DFT results

DFT-LDA predicts that Hg$_{2}$SSe (space group R3m, #160) (lattice fixed to that of Pb$_{2}$SSe) (remark: doubtful) has a DOS within ~0.2 eV of E$_{F}$ of 0.035 states/eV per atom. PBE+U gives Gd$_{3}$AuCu$_{2}$ (space group Fd$\bar{3}$m, #227) a formation energy from the elements of -0.27 eV atom⁻¹. GFN1-xTB (tight binding) gives In$_{2}$GaAlP$_{4}$ (space group Fmm2, #42) a mean atomic volume of 23.8 Å^3/atom. DFT-LDA predicts that wurtzite SiGe (space group P6$_{3}$mc, #186) (-2% strain applied along the [1$\bar{1}$00] axis) has a lowest optical phonon frequency at Γ (imaginary shown as negative) of 71.35 1/cm. GGA-PBEsol gives CsAgF$_{2}$ (space group P4/mmm, #123) (remark: without LO-TO splitting) an ω$_{max}$(Γ) of 288 1/cm. HSE06@PBE gives α-cristobalite-like carbon dioxide (space group P4$_{1}$2$_{1}$2, #92) ((001) biaxial strain, ε = -3.6%) a theoretical band gap of 9.10 eV. AM05 gives Sc$_{3}$Al$_{2}$N$_{5}$ (space group C2/m, #12) a theoretical direct gap E$_{g}$,dir of 1.431 eV. rev-vdW-DF2 gives NbSnS$_{4}$ (space group P$\bar{6}$m2, #187) a formation energy from the elements of -0.65 eV atom⁻¹. GW (G0W0 from PBE) gives HgO (space group P3221) a theoretical band gap of 2.23 eV. In the lab, HgO (Pnma) shows a band gap of 2.15 eV (300 K). GGA-PBEsol predicts that LaIr3 (space group R-3m) (+2% uniaxial strain along [1-100]) (remark: doubtful: the cells may differ in a second way, such as a distortion that only some of them made, so their differences needn't come from the stated change) has a DOS within ~0.4 eV of E$_{F}$ of 0.893 states/eV per atom, a ΔE vs. the undeformed cell of 1.738 meV atom⁻¹ and a uniaxial stress σ (positive in tension) of 3.169 GPa. PBE0 predicts that Hf$_{3}$TiO$_{8}$ (space group P$\bar{4}$m2, #115) (under an applied pressure of 4 GPa) has a theoretical direct gap E$_{g}$,dir of 4.523 eV. DFT-LDA predicts that Fe2PBr (space group P4mm) (spins alternating (001) planes) has a DOS within ~0.4 eV of E$_{F}$ of 0.696 states/eV per atom and a largest local magnetic moment (spin contribution) of 2.411 μ_B.